LDA run on Mg3Y3Pt2Al [#157] finished: density of states within about 0.4 eV of the Fermi level = 0.692 states/eV per atom
HSE06 run on WCo [#166], (11-20)-oriented surface, 4.0 Å slab (remark: doubtful: it includes the strain energy of another functional's geometry) finished: surface energy = 2.68 J/m2
PBEsol run on MgCd2ZnS4 [R3m], neutral Cd vacancy (site 1 of 2), 32-atom cell finished: calculated widest gap near the Fermi level = 1.571 eV, calculated gap between filled and empty levels = 0.000 eV
r2SCAN run on HfTa3C4 [I4/mmm], neutral Ta vacancy (site 2 of 2), 32-atom cell, from the pure elements finished: defect formation energy = 4.72 eV
HSE06 run on CoPt2Cu [#160], (11-20)-oriented surface, 8.0 Å slab finished: calculated band gap = 0.00 eV
HSE06 run on Mo2C [#162], (10-10)-oriented surface, 13.5 Å slab finished: work function = 4.47 eV; vs observed: Mo2C (phase not stated): work function 4.74 eV
PET-OMAD-S (machine-learned potential) run on NbV2Mo [#123], (1 1 0)-oriented surface, 6.5 Å slab finished: surface energy = 2.52 J/m2
MACE-MPA-0 (machine-learned potential) run on RhCoPt2 [R-3m] finished: volume = 14.4 Å³/atom
PBEsol run on In2AsSb [#129], (1 0 1)-oriented surface, 8.5 Å slab finished: surface energy = 0.43 J/m2
r2SCAN run on Hf2Zr5NbN8 [P2/m], Pb substituting for Hf, 1 in 4 finished: lattice constant a = 6.533 Å, lattice constant b = 4.584 Å, lattice constant c = 7.267 Å, mean distance from the doped site to its 6 nearest neighbours = 2.481 Å, change in volume per atom = 2.965 %
HISS+SOC run on ZrPd2Cu [#59], (1 0 0)-oriented surface, 4.6 Å slab finished: density of states within about 0.2 eV of the Fermi level = 0.395 states/eV per atom
PBEsol+D3(BJ) run on Sn4Se3S2 [#8] (remark: doubtful: it includes the strain energy of another functional's geometry) finished: energy of mixing from Sn4S5 and Sn4Se5 in the I4/m structure = 7.423 meV/atom